LDA predicts that TaTiW2 in Pm-3m has a N(E) within ~0.4 eV of E_F of 1.162 states/eV per atom. SOGGA predicts that Pd8CoCuIn6 in I4/mmm has a N(E) within ~0.4 eV of E_F of 0.542 states/eV per atom, an electron spin polarization in an energy window around E_F of -34.12 % and a largest local magnetic moment (spin contribution) of 1.869 μB. PBEsol gives Cd6SnS3Se4 in #8 (biaxially strained by +2% in the (001) plane) a N(E) within ~0.4 eV of E_F of 0.086 states/eV per atom, an E(ε) − E(0) of 5.705 meV per atom and an average in-plane stress (tensile positive) of 2.222 GPa. HSE06+D3(BJ) predicts that TaW3S5Te3 in #156 (biaxially strained by -0.75% in the (0001) plane) has a N(E) within ~0.4 eV of E_F of 0.165 states/eV per atom. vdW-DF-cx predicts that W6CoPtNi4 in Amm2 (-1.5% biaxial strain in the (100) plane) has a N(E) within ~0.4 eV of E_F of 0.789 states/eV per atom. r2SCAN gives ordered Ga1.5Al1.5N2P in #156 a N(E) within ~0.4 eV of E_F of 0.040 states/eV per atom. Measurements on UPb3 (Pm-3m) find an ordered moment of 1.7 μB (AuCu3 type, for U, neutron diffraction or Mössbauer). r2SCAN gives L12 UPb3 a N(E) within ~0.4 eV of E_F of 1.441 states/eV per atom and a largest local magnetic moment (spin contribution) of 2.812 μB. PBEsol predicts that Ni12InSi3 in #123 has a N(E) within ~0.4 eV of E_F of 0.824 states/eV per atom, a G_H of 100.6 GPa, a modulus of elasticity (Hill average) of 262.1 GPa, a C11 of 312.9 GPa, a C12 of 176.0 GPa and a C13 of 174.9 GPa. r2SCAN predicts that V4Ru8Ga3Si in #47 (-2% strain applied along the [010] axis) has a N(E) within ~0.4 eV of E_F of 0.498 states/eV per atom, an E(ε) − E(0) of 5.723 meV per atom and a uniaxial stress (tension positive) of -6.917 GPa. Experiment gives unstrained Ba2YFe3O8 (P4/mmm) an ordered moment of 3.8 μB (for Fe, 10 K, neutron diffraction). PBEsol gives Ba2YFe3O8 in #123 (biaxially strained by -2.25% in the (100) plane) a N(E) within ~0.4 eV of E_F of 0.402 states/eV per atom, an electron spin polarization in an energy window around E_F of -52.98 % and a largest local magnetic moment (spin contribution) of 3.115 μB. PBEsol predicts that ScAl2SiNO in #166 has a N(E) within ~0.4 eV of E_F of 0.476 states/eV per atom. r2SCAN+rVV10 gives In2Ge3S3Te3 in #160 a N(E) within ~0.4 eV of E_F of 0.204 states/eV per atom. LDA gives Mo10B4AsP in #97 (-2% strain applied along the [100] axis) a N(E) within ~0.4 eV of E_F of 0.652 states/eV per atom. PBEsol gives ordered Sr0.5Ca1.5ZrS2Te2 in #38 a N(E) within ~0.4 eV of E_F of 0.321 states/eV per atom. MS0 predicts that Ni4AgSe8 in F-43m (+2.4% uniaxial strain along [111]) has a N(E) within ~0.4 eV of E_F of 0.526 states/eV per atom. HSE06 gives Cu8In3Sn in #160 a N(E) within ~0.4 eV of E_F of 0.188 states/eV per atom. r2SCAN+D3(BJ)-ATM predicts that BaSrPdAg3Ga4 in #24 (+1.5% strain applied along the [001] axis) has a N(E) within ~0.4 eV of E_F of 0.509 states/eV per atom. As measured, unstrained URh2Si2 (ThCr2Si2 type, I4/mmm) has an ordered moment of 1.95 μB (for U). HSEsol predicts that URh2Si2 in #139 (biaxially strained by +3.6% in the (110) plane) has a N(E) within ~0.4 eV of E_F of 0.308 states/eV per atom and a largest local magnetic moment (spin contribution) of 2.203 μB. vdW-DF2 predicts that CaV4O10 in Pmm2 (no spin) has a N(E) within ~0.4 eV of E_F of 0.421 states/eV per atom. PBEsol gives Nb3WFe2 in P4/mmm (spins alternating (110) planes) a N(E) within ~0.4 eV of E_F of 0.990 states/eV per atom, a largest local magnetic moment (spin contribution) of 0.775 μB and a relative energy vs. the run started from ferromagnetic order of 36.24 meV per Fe atom. PBEsol gives LaSc5SiSe3S2 in #8 a N(E) within ~0.4 eV of E_F of 0.455 states/eV per atom. LDA gives W6Ru7 in #166 a N(E) within ~0.4 eV of E_F of 1.001 states/eV per atom. HSE06 predicts that Ba6Bi3S2 in #139 has a N(E) within ~0.4 eV of E_F of 0.322 states/eV per atom. PBEsol gives TiAg in #166 a N(E) within ~0.4 eV of E_F of 1.191 states/eV per atom.